DFT results

Cs2Tl2Br3Cl3 (Fmm2)
functional: DFT (r2SCAN)
heat of formation: -1.5 eV per atom

tetragonal Ga₃Al₂As₃Sb₂ (I4̄m2), under 6 GPa
functional: CHGNet 0.3.0+D3(BJ) (machine-learned potential)
remark: doubtful: it relaxed to a cell whose proportions differ from the given one's by over 8%; without LO-TO splitting
top zone-centre optical mode: 333 cm-1

rhombohedral InAlPBi (R3m), under biaxial strain of -1.5% in the (0001) plane
functional: DFT (PBEsol)
lattice constant a: 4.257 Å
cell parameter along the c axis: 21.27 Å
calculated density: 5.696 g/cm³
nearest-neighbor distance averaged over all atoms: 2.494 Å
shortest P–neighbor distance in the first coordination shell: 2.359 Å
maximum first-shell bond length around phosphorus: 2.586 Å

tetragonal NbP (I4₁md), uniaxial [110] strain of -3%
functional: DFT (r2SCAN)
frequency of the lowest Γ-point optical mode (negative values denote imaginary frequencies): 184.3 cm-1